Computed values

| crystal | symmetry | case | theory | calculated band gap [eV] |
|---|---|---|---|---|
| Pt$_4$Fe$_2$MoCu | P4/mmm, #123 | +1.5% biaxial strain parallel to (001) | TM | 0.00 |